{"compound": "orthorhombic AcPtSn", "space_group": "Pnma", "system": "(101) surface plane", "method": "r2SCAN+rVV10", "work function [eV]": 2.6}